LaCeSiCl2 (P3m1)
functional: r²SCAN+rVV10
energy above the hull (EAH): 22 meV/atom
cohesive energy (E_coh): 5.05 eV/atom
density: 4.35 g/cm3

C24H24Cl2CuN8O10 (P-1)
functional: r²SCAN+rVV10
energy above the hull (EAH): 493 meV/atom
cohesive energy (E_coh): 4.65 eV/atom
density: 1.76 g/cm3